Q: What does HSE06 give for Mn replacing Si in 4H-SiC (4H polytype, charge -1, spin 2, on the quasi-cubic site of Si, about Cs symmetry, nucleus: C with 3 Si at 1.85 to 1.87 Å and 1 Mn at 2.01 Å, 2.01 Å from the atom with the most spin)?
A: The isotropic ¹³C hyperfine coupling a is -18.2 MHz, the axial ¹³C hyperfine coupling b (A∥ = a + 2b) is -3.01 MHz, the net spin on the atom (in its Voronoi cell) is -0.143 electrons, the net s spin on the atom (in its PAW sphere) is -0.014 electrons and the net p spin on the atom (in its PAW sphere) is -0.100 electrons.